* La2MgNbO6 [P21/c, no. 14]: DFT (r2SCAN) (remark: the magnetic order is undecided) max. atomic moment 0.39 μB, μ_0M_s 0.09 T, min(E_non-FM) − E_FM 0.0 meV per magnetic atom
* Sr2Au6Si3 [P-62m, no. 189]: DFT (r2SCAN) ΔH_f -0.52 eV atom⁻¹
* Nb2NiSi2 [C2/m, no. 12], (31-1) slab, without spin polarization: DFT (r2SCAN) specific surface energy 2.25 J/m²
* InGeSe3 [P-31m, no. 162], native selenium interstitial (Se_i): the study of a defect in DD-RSH-CAM (with r2SCAN+rVV10's lattice and size correction) DD-RSH-CAM donor ionization energy 0.87 eV, DD-RSH-CAM depth of the defect's deepest level from the nearer band edge 0.77 eV
* ordered In0.75Al0.25Sb [P-43m, no. 215], (100) slab: the study of adsorption in HSE06+D4 (starting from r2SCAN+rVV10's structures) oxygen adsorption energy E_ads at the HSE06-D4 level 0.24 eV, sulfur adsorption energy E_ads at the HSE06-D4 level -0.20 eV, E_ads(O) − E_ads(S) (HSE06+D4) 0.438 eV
* TiPtGa [P63/mmc, no. 194], (10-13) slab: DFT (r2SCAN) specific surface energy 1.59 J/m²
* FeSi35C36 [P3m1, no. 156]: DFT (r2SCAN) ΔH_f -0.24 eV atom⁻¹
* PdGe2Si21O48 [C2, no. 5]: DFT (r2SCAN) (remark: the magnetic order is undecided) magnetization M 0.03 Bohr magnetons per atom
* CuTa2S4 [P3m1, no. 156]: r2SCAN+D4 magnetization M 0.00 Bohr magnetons per atom
* aluminum sulfide [Cc, no. 9]: DD-r2SCANH bandgap difference (lowest direct − fundamental, DD-r2SCANH) 0.00 eV
* In2BiP [I-42d, no. 122]: r2SCAN+rVV10 volume 31.0 Å³/atom
* Cu3Au-type TiIr3: DFT (r2SCAN) elastic shear modulus 184 GPa, Young modulus 463 GPa